Computed values

revTPSS gives alpha-VIr (space group Cmmm) (-1.5% uniaxial strain along [100]) (remark: doubtful: the average over energy may be far from the value at the Fermi level itself, and can even change the other way) a DOS near E_F (about ±0.2 eV) of 0.595 states/eV per atom.
GGA-PBEsol predicts that CdF₄Rb₂ (space group I4/mmm) has a harmonic average of the effective mass of holes over crystal directions of 0.989 m_0, a Voigt–Reuss–Hill shear modulus of 16.56 GPa, an isotropic Young's modulus in the Voigt–Reuss–Hill (VRH) scheme of 43.79 GPa, an elastic stiffness coefficient c11 of 78.31 GPa and an elastic stiffness coefficient c12 of 17.66 GPa.
r²SCAN predicts that MgN₂Ta (space group R3̄m) has a ρ of 9.339 g cm⁻³, an avg. NN distance r_NN of 2.172 Å, a cell parameter a of 3.044 Å, a unit cell dimension c of 15.51 Å and an average of the 6 shortest interatomic distances from the Mg site of 2.201 Å.
MACE-MPA-0+D3(BJ) (machine-learned potential) gives La₂O₆PbSn (space group R3) an elastic stiffness coefficient c44 of 36.70 GPa, a Hill-averaged Poisson ratio of 0.361, a v_L (polycrystal) of 4.546 km s⁻¹, an isotropic aggregate V_S of 2.120 km s⁻¹ and a θ_D^el of 280.2 K.
SevenNet-0 (machine-learned potential) predicts that As₂CdK₃Rb (space group R3m) (remark: without LO-TO splitting) has an ω_max(Γ) of 241 cm^-1.
AM05 gives VPt5 (space group Cmmm) (on the lattice of TiPt5) a magnetic moment of 0.11 μB/atom.
GGA-PBEsol predicts that W3Mo3SnGe (space group R3) (on the lattice of Nb3Mo3SnGe) has a 300 K lattice-scattering resistivity in the basal plane of 21.68 μΩ-cm, a 300 K lattice-scattering resistivity along c of 21.57 μΩ-cm, a λ_ep of 0.483 and an electron mean free path (EMFP) at 300 K of 5.296 nm.
GGA-PBEsol predicts that CsRbSe (space group P4/nmm) has a formation energy of -1.00 eV atom⁻¹.
MS0 predicts that PdPt₅ (space group Cmmm) (+3% shear strain between [001] and [100]) has a calculated band gap E_g of 0.00 eV.
TASK predicts that AgSnBr3 (space group P1) (on the lattice of AgSnCl3) has a calculated band gap E_g of 2.96 eV.
GGA-PBEsol gives In3AlSe6 (space group R3) (-0.75% biaxial strain in the (0001) plane) a DOS near E_F (about ±0.2 eV) of 0.109 states/eV per atom, an energy difference ΔE with respect to the unstrained lattice of 1.119 meV atom⁻¹ and a mean in-plane stress σ_∥ (positive = tensile) of -1.002 GPa.
r2SCAN+D3(BJ) predicts that ReSSe (space group P3m1) (remark: doubtful: two programs disagree under rVV10) has an average volume per atom of 19.2 Å^3/atom.
evGW@r2SCAN gives CdK₂O₄Pb (space group P2/m) a calculated smallest direct gap of 2.684 eV.
HSE predicts that N₄NbZr₃ (space group Pm3̄m) (remark: doubtful: the cell and its end members may not have kept one structure) has a mixing energy relative to ZrN and NbN in the Fm3̄m structure of 23.38 meV atom⁻¹.
r²SCAN predicts that Cd₄SSe₂Te₃Zn₂ (space group P1) (+2% biaxial strain in the (100) plane) (remark: without LO-TO splitting) has an ω_max(Γ) of 265 cm^-1.
SOGGA predicts that Na2Hf3ZrN6 (space group Cm) (remark: doubtful: it includes the strain energy of another functional's geometry) has a mixing energy relative to NaHf₂N₃ and NaZr₂N₃ in the P3̄m1 structure of 0.983 meV atom⁻¹.
r2SCAN+D3(BJ)-ATM gives AlAu₃Sc₄ (space group R3̄m) (at 3 GPa) an average volume per atom of 18.7 Å^3/atom.
GGA-PBEsol predicts that B₄TiY (space group P6/mmm) has a DOS near E_F (about ±0.2 eV) of 0.259 states/eV per atom, a Voigt–Reuss–Hill shear modulus of 213.9 GPa, an isotropic Young's modulus in the Voigt–Reuss–Hill (VRH) scheme of 480.0 GPa, an elastic stiffness coefficient c11 of 524.4 GPa, an elastic stiffness coefficient c12 of 41.00 GPa and an elastic stiffness coefficient c13 of 93.36 GPa.
DFT-LDA gives CrMnNb₂ (space group Fm3̄m) (-1% uniaxial strain along [001]) an average volume per atom of 13.7 Å^3/atom.
SevenNet-0 (machine-learned potential) gives HfN₃NbTi (space group I4mm) an elastic stiffness coefficient c44 of 77.67 GPa, a Hill-averaged Poisson ratio of 0.347, a v_L (polycrystal) of 6.963 km s⁻¹, an isotropic aggregate V_S of 3.368 km s⁻¹ and a θ_D^el of 507.4 K.
HSE gives CoFeGe₂Sc (space group I4̄m2) (-1.5% biaxial strain in the (001) plane) (remark: without LO-TO splitting) an ω_max(Γ) of 373 cm^-1.
DFT-LDA gives Si3CGe2 (space group I-4m2) (-3.6% uniaxial strain along [110]) a DOS near E_F (about ±0.2 eV) of 0.097 states/eV per atom, an energy difference ΔE with respect to the unstrained lattice of 9.268 meV atom⁻¹ and a uniaxial normal stress (compression negative) of -4.634 GPa.
GGA-PBEsol predicts that potassium magnesium vanadate (KMgVO₄) (space group Cmcm) has a lowest zone-centre optic mode frequency (negative when imaginary) of -105.4 cm^-1, an ε_∞ (isotropic average) of 3.430 and a directionally averaged long-wavelength refractive index of 1.852.
HSE gives CuZn₃ (space group I4/mmm) a lowest zone-centre optic mode frequency (negative when imaginary) of 131.2 cm^-1.
GGA-PBEsol predicts that Ga₄MgO₇ (space group C2/c) (at 1.5 GPa) has a lowest zone-centre optic mode frequency (negative when imaginary) of 49.41 cm^-1, an ε_∞ (isotropic average) of 3.500 and a directionally averaged long-wavelength refractive index of 1.871.
HSE predicts that GeO₆SiSn₂ (space group R3) has a calculated smallest direct gap of 3.959 eV.
GFN1-xTB (tight binding) predicts that In5P4Sb (space group I-4) has an elastic stiffness coefficient c44 of 26.53 GPa, a Hill-averaged Poisson ratio of 0.358, a Vickers hardness (empirical model) of 2.999 GPa, a v_L (polycrystal) of 4.280 km s⁻¹, an isotropic aggregate V_S of 2.013 km s⁻¹ and a θ_D^el of 222.7 K.
MACE-MPA-0 (machine-learned potential) predicts that Hf₂IrRu₃Y₂ (space group I4mm) has a formation energy of -0.67 eV atom⁻¹.
DFT-LDA predicts that TiCoMo (space group Imma) (remark: doubtful: it includes the strain energy of another functional's geometry) has a formation energy of -0.13 eV atom⁻¹.
GGA-PBEsol gives Al₂InP₃ (space group I4̄m2) (+3% uniaxial strain along [001]) (remark: without LO-TO splitting) an ω_max(Γ) of 431 cm^-1.
HSE gives AgLuO (space group P4/nmm) an elastic stiffness coefficient c33 of 113.3 GPa, an elastic stiffness coefficient c44 of 12.30 GPa, a Hill-averaged Poisson ratio of 0.328, a v_L (polycrystal) of 3.491 km s⁻¹, an isotropic aggregate V_S of 1.765 km s⁻¹ and a θ_D^el of 225.5 K.
SCAN predicts that Co2GaGe2 (space group P-3m1) has a DOS near E_F (about ±0.2 eV) of 0.321 states/eV per atom.